formula  space group  theory  resistivity times mean free path along worst axis [×10⁻¹⁶ Ω m²]
orthorhombic CuRhSc2  Pmma  r²SCAN  18.5